First-principles data

[rev-vdW-DF2] pristine Re(0001), ordered monolayer of the carboxylic acid C19H38O2 (R-COOH → RCOO* + ½ H2, R = octadecyl), coverage 5.08 molecules nm⁻², 1 per surface cell (remark: not checked against measurements): grafting energy per molecule from the vapour onto the ungrafted surface (favourable when negative) = -2.81 eV, area-normalized reaction energy with respect to the uncoated substrate and the vapor (negative values favorable) = -14.3 eV/nm², substrate work function before coating = 5.25 eV
[BEEF-vdW on rev-vdW-DF2 geometries] pristine Rh(111), ordered monolayer of the phosphonic acid C6H2F5O3P (R-PO(OH)2 → RPO3H* + ½ H2, R = pentafluorophenyl), coverage 4.02 molecules nm⁻², 2 per surface cell (remark: not checked against measurements): grafting energy per molecule from the vapour onto the ungrafted surface (favourable when negative) = -1.42 eV, substrate work function before coating = 5.36 eV
[optB88-vdW on rev-vdW-DF2 geometries] pristine Ag(111), ordered monolayer of the alcohol C4H10O (R-OH → RO* + ½ H2, R = butyl), coverage 4.63 molecules nm⁻², 1 per surface cell (remark: not checked against measurements): grafting energy per molecule from the vapour onto the ungrafted surface (favourable when negative) = -0.23 eV
[rev-vdW-DF2] clean rutile GeO₂(110) slab, ordered monolayer of the amine C12H27N (R-NH2 → RNH2*, R = dodecyl), coverage 2.8 molecules nm⁻², 1 per surface cell (remark: not checked against measurements; sensitive to the slab's thickness): grafting energy per molecule from the vapour onto the ungrafted surface (favourable when negative) = -2.69 eV, area-normalized reaction energy with respect to the uncoated substrate and the vapor (negative values favorable) = -7.5 eV/nm²
[rev-vdW-DF2] pristine Cu(111), ordered monolayer of the alcohol C10H5F17O (R-OH → RO* + ½ H2, R = 1H,1H,2H,2H-perfluorodecyl), coverage 3.64 molecules nm⁻², 2 per surface cell (remark: not checked against measurements): grafting energy per molecule from the vapour onto the ungrafted surface (favourable when negative) = -0.84 eV, area-normalized reaction energy with respect to the uncoated substrate and the vapor (negative values favorable) = -3.0 eV/nm², substrate work function before coating = 5.05 eV
[rev-vdW-DF2] bare (100)-oriented TiC surface, ordered monolayer of the thiol C4H10S (R-SH → RS* + ½ H2, R = butyl), coverage 3.57 molecules nm⁻², 1 per surface cell (remark: not checked against measurements): grafting energy per molecule from the vapour onto the ungrafted surface (favourable when negative) = -1.19 eV, area-normalized reaction energy with respect to the uncoated substrate and the vapor (negative values favorable) = -4.2 eV/nm², substrate work function before coating = 4.68 eV
[BEEF-vdW on rev-vdW-DF2 geometries] bare tetragonal SrTiO3(001), SrO-ended, ordered monolayer of the amine C12H27N (R-NH2 → RNH2*, R = dodecyl), 4.95 molecules per nm², 3 per cell (remark: not checked against measurements): grafting energy per molecule from the vapour onto the ungrafted surface (favourable when negative) = -1.29 eV
[BEEF-vdW on rev-vdW-DF2 geometries] (1̄11) face of bare monoclinic ZrO₂, ordered monolayer of the thiol C11H24OS (R-SH → RS* + H*, R = 11-hydroxyundecyl, H* on a surface anion), coverage 2.25 molecules nm⁻², 1 per surface cell (remark: not checked against measurements): grafting energy per molecule from the vapour onto the ungrafted surface (favourable when negative) = -1.75 eV
[rev-vdW-DF2] clean TiO₂ anatase (101), ordered monolayer of the carboxylic acid C12H25NO2 (R-COOH → RCOO* + H*, R = 11-aminoundecyl, H* on a surface anion), coverage 2.58 molecules nm⁻², 1 per surface cell (remark: not checked against measurements): grafting energy per molecule from the vapour onto the ungrafted surface (favourable when negative) = -2.14 eV, area-normalized reaction energy with respect to the uncoated substrate and the vapor (negative values favorable) = -5.5 eV/nm²
[optB88-vdW on rev-vdW-DF2 geometries] bare (101̄0)-oriented AlN surface, ordered monolayer of the carboxylic acid C9H18O2 (R-COOH → RCOO* + H*, R = octyl, H* on a surface anion), coverage 2.59 molecules nm⁻², 2 per surface cell (remark: not checked against measurements): grafting energy per molecule from the vapour onto the ungrafted surface (favourable when negative) = -5.42 eV
[r2SCAN+rVV10 on rev-vdW-DF2 geometries] bare (11̄02) surface of α-Al₂O₃, ordered monolayer of the sulfonic acid C8H18O3S (R-SO3H → RSO3* + H*, R = octyl, H* on a surface anion), coverage 4.11 molecules nm⁻², 1 per surface cell (remark: not checked against measurements): grafting energy per molecule from the vapour onto the ungrafted surface (favourable when negative) = -4.32 eV
[r2SCAN+rVV10 on rev-vdW-DF2 geometries] adsorbate-free hexagonal-phase La₂O₃(0001), ordered monolayer of the phosphonic acid C8H19O3P (R-PO(OH)2 → RPO3H* + H*, R = octyl, H* on a surface anion), coverage 2.99 molecules nm⁻², 2 per surface cell (remark: not checked against measurements; protons moved, so the layer isn't quite the equation's product; includes a rearrangement of the surface): grafting energy per molecule from the vapour onto the ungrafted surface (favourable when negative) = -4.51 eV
[BEEF-vdW on rev-vdW-DF2 geometries] bare (110)-oriented RuAl surface, ordered monolayer of the carboxylic acid C13H23F3O2 (R-COOH → RCOO* + ½ H2, R = 12,12,12-trifluorododecyl), coverage 3.19 molecules nm⁻², 2 per surface cell (remark: not checked against measurements; r2SCAN+rVV10's magnetism here may be an artefact): grafting energy per molecule from the vapour onto the ungrafted surface (favourable when negative) = -1.83 eV, substrate work function before coating = 4.91 eV
[BEEF-vdW on rev-vdW-DF2 geometries] pristine Au(111), ordered monolayer of the amine C18H39N (R-NH2 → RNH2*, R = octadecyl), coverage 3.92 molecules nm⁻², 2 per surface cell (remark: not checked against measurements; without the herringbone reconstruction; not every molecule is bonded to the surface): grafting energy per molecule from the vapour onto the ungrafted surface (favourable when negative) = -1.38 eV
[r2SCAN+rVV10 on rev-vdW-DF2 geometries] bare Al(111), ordered monolayer of the alkyne C12H5F17 (R-C≡CH → RCC* + ½ H2, R = 1H,1H,2H,2H-perfluorodecyl), 3.63 molecules per nm², 1 per cell (remark: not checked against measurements; a thicker slab binds a little more weakly): grafting energy per molecule from the vapour onto the ungrafted surface (favourable when negative) = -1.21 eV
[r2SCAN+rVV10 on rev-vdW-DF2 geometries] pristine Ir(111), ordered monolayer of the carboxylic acid C7H6O2 (R-COOH → RCOO* + ½ H2, R = phenyl), coverage 4.49 molecules nm⁻², 2 per surface cell (remark: not checked against measurements; a thicker slab probably binds a little more strongly): grafting energy per molecule from the vapour onto the ungrafted surface (favourable when negative) = -1.30 eV